First-principles data

Hf2PbC MAX phase, under biaxial strain of -0.75% in the (0001) plane; HSE06 hybrid DFT; N(E) within ~0.2 eV of EF 0.327 states/eV per atom; E_strain 2.017 meV/atom; average in-plane normal stress (+ tensile, − compressive) -2.449 GPa